DFT results

r²SCAN+rVV10//rev-vdW-DF2 run on reaction Rh(Me-amd)(CO)2* → Rh(Me-amd)(CO)* + CO* on Rh(111) precovered with 5.1 C2H5 per nm², 1.57 nm² cell, Me-amd: N,N'-dimethylacetamidinate (remark: the same calculation in rev-vdW-DF2 missed its lab check on clean surfaces' barriers; the slab's lower magnetic state isn't used) finished: energy of the transition state less that on the clean surface, both relative to the gas = 1.88 eV
r²SCAN+rVV10//rev-vdW-DF2 run on the reaction HI* → H* + I* on Mo(110) precovered with 1.1 PhMe per nm², 1.75 nm² cell (remark: the same calculation in rev-vdW-DF2 missed its lab check on clean surfaces' barriers; the clean surface was searched harder than the layer; the clean surface's cell may differ in width; the clean surface's value is doubtful) finished: energy of the transition state less that on the clean surface, both relative to the gas = 0.09 eV
RPBE//rev-vdW-DF2 run on the reaction Ir(EtCp)(cod)* → Ir(EtCp)* + cod* on Ir(111) precovered with 3.7 NH per nm², 1.61 nm² cell, cod: 1,5-cyclooctadiene (remark: the layer has a lower arrangement that the search missed; the search may have missed a lower arrangement of the layer; only an estimate, as no saddle converged; it binds differently on the clean surface; DFT didn't follow the whole path; the clean surface's value is doubtful) finished: energy of the transition state less that on the clean surface, both relative to the gas = 0.93 eV
optB88-vdW//rev-vdW-DF2 run on reaction Al(CH3)3* → Al(CH3)2* + CH3* on Al-terminated γ-TiAl(110) precovered with 17.5 F per nm², 1.37 nm² of surface per periodic cell (remark: the same calculation in rev-vdW-DF2 missed its lab check on clean surfaces' barriers; the layer has a lower arrangement that the search missed; the barrier may be too high, as the path starts above the reactants' lowest state; the surface itself rearranges; the search may have missed a lower arrangement of the layer; may include a further rebuilding of the surface; it binds differently on the clean surface) finished: energy of the transition state less that on the clean surface, both relative to the gas = 0.55 eV
rev-vdW-DF2 run on reaction (CH3)2NNH2* → N(CH3)2* + NH2* on Ru(0001) precovered with 1.3 dmpd per nm², 1.59 nm² cell, dmpd: 2,4-dimethylpentadienyl (remark: this method missed its lab check on clean surfaces' barriers; the clean surface's cell may differ in width) finished: energy of the transition state less that on the clean surface, both relative to the gas = 0.40 eV
RPBE//rev-vdW-DF2 run on the reaction ScCp2Cl* → ScCp2* + Cl* on Al/Sc-terminated Al3Sc(111) precovered with 10.3 H per nm², 2.03 nm² cell finished: energy of the transition state less that on the clean surface, both relative to the gas = 0.59 eV
optB88-vdW//rev-vdW-DF2 run on reaction SiH2I2* → SiH2I* + I* on Ru/Si-terminated CsCl-type RuSi(110) precovered with 12.3 O per nm², 0.97 nm² of surface per periodic cell (remark: the same calculation in rev-vdW-DF2 missed its lab check on clean surfaces' barriers; the layer has a lower arrangement that the search missed; the surface itself rearranges; counts from the reactant's rearranged layer; the search may have missed a lower arrangement of the layer; may include a further rebuilding of the surface; it binds differently on the clean surface; the clean surface's value is doubtful) finished: energy of the transition state less that on the clean surface, both relative to the gas = 2.34 eV
rev-vdW-DF2 run on Si3H8(ads) → SiH3SiHSiH3(ads) + H(ads) on Mo3Si(110) (Si termination, O precoverage 17.0 nm⁻²), 1.35 nm² of surface per periodic cell (remark: this method missed its lab check on clean surfaces' barriers; the layer has a lower arrangement that the search missed; the saddle has no imaginary mode on a rigid slab; the surface itself rearranges; counts from the reactant's rearranged layer; the top may be too high, as its layer is in a higher form than the reactant's; the search may have missed a lower arrangement of the layer; may include a further rebuilding of the surface; it binds differently on the clean surface) finished: energy of the transition state less that on the clean surface, both relative to the gas = 2.59 eV
RPBE//rev-vdW-DF2 run on dissociation of adsorbed WF6 into WF5* and F* on Si-terminated WSi2(112) (tetragonal phase) bearing 4.8 CH3 per nm², 1.24 nm² of surface per periodic cell (remark: the layer rearranges into a higher form than its reference, and a lower one may exist; DFT didn't follow the whole path; it binds differently on the clean surface; the clean surface's value is doubtful) finished: energy of the transition state less that on the clean surface, both relative to the gas = 2.64 eV
RPBE//rev-vdW-DF2 run on the reaction Mo((CH3)3CN)2(N(CH3)2)2* → Mo((CH3)3CN)2(N(CH3)2)* + N(CH3)2* on Si-terminated tetragonal MoSi2(112) precovered with 4.8 CH3 per nm², 1.65 nm² cell (remark: the surface itself rearranges; the layer rearranges into a higher form than its reference, and a lower one may exist; the clean surface was searched harder than the layer; it binds differently on the clean surface) finished: energy of the transition state less that on the clean surface, both relative to the gas = 5.43 eV
optB88-vdW//rev-vdW-DF2 run on the reaction SiHCl3* → SiCl3* + H* on Si-terminated NbSi2(10-12) precovered with 13.7 Si per nm², 1.53 nm² cell (remark: the same calculation in rev-vdW-DF2 missed its lab check on clean surfaces' barriers; the layer has a lower arrangement that the search missed; the surface itself rearranges; the clean surface's value is doubtful) finished: energy of the transition state less that on the clean surface, both relative to the gas = 0.35 eV
r²SCAN+rVV10//rev-vdW-DF2 run on reaction Ru(tmm)(CO)3* → Ru(CO)3* + tmm* on Al-terminated RuAl(100) precovered with 5.0 C2H5 per nm², 1.61 nm² cell, tmm: trimethylenemethane (remark: the same calculation in rev-vdW-DF2 missed its lab check on clean surfaces' barriers; DFT didn't follow the whole path; it binds differently on the clean surface; the clean surface's value is doubtful) finished: energy of the transition state less that on the clean surface, both relative to the gas = 2.45 eV
rev-vdW-DF2 run on surface reaction Si3H8* → SiH3SiH2SiH2* + H* over PtSi(011), Si-terminated, axes b < a < c, with a preadsorbed Si density of 15.8 per nm², 1.58 nm² of surface per periodic cell (remark: this method missed its lab check on clean surfaces' barriers; the search may have missed a lower arrangement of the layer; the clean surface was searched harder than the layer) finished: energy of the transition state less that on the clean surface, both relative to the gas = 0.35 eV
RPBE//rev-vdW-DF2 run on Si2Cl6(ads) → SiCl2SiCl3(ads) + Cl(ads) on CoSi2(111) (Si termination, Co precoverage 5.4 nm⁻²), 1.12 nm² of surface per periodic cell (remark: the saddle is mainly another motion than the bond's breaking; it binds differently on the clean surface) finished: energy of the transition state less that on the clean surface, both relative to the gas = -1.13 eV
rev-vdW-DF2 run on Ni(CH2CHCH2)2* dissociation to Ni(CH2CHCH2)(CH2CHCH)* and H* on the Ni/Si-terminated NiSi(111) surface at a preadsorbed CH2CHCH2 coverage of 1.7 nm⁻², 1.16 nm² of surface per periodic cell (remark: this method missed its lab check on clean surfaces' barriers; the layer rearranges into a higher form than its reference, and a lower one may exist; it binds differently on the clean surface) finished: energy of the transition state less that on the clean surface, both relative to the gas = 0.62 eV
r²SCAN+rVV10//rev-vdW-DF2 run on SiH2Cl2(ads) → SiH2Cl(ads) + Cl(ads) on TaSi2(10-12) (Si termination, Ta precoverage 17.7 nm⁻²), 1.53 nm² of surface per periodic cell (remark: the same calculation in rev-vdW-DF2 missed its lab check on clean surfaces' barriers; the layer has a lower arrangement that the search missed; the surface itself rearranges; the clean surface's value is doubtful; further bonds break past the saddle) finished: energy of the transition state less that on the clean surface, both relative to the gas = -3.20 eV